1. Tb(0001) surface in No. 194: r2SCAN+rVV10 surface energy γ 1.21 J/m²
2. C15 LaMg2 in Fd-3m, (100) surface: DFT (r2SCAN) surface energy γ 0.91 J/m²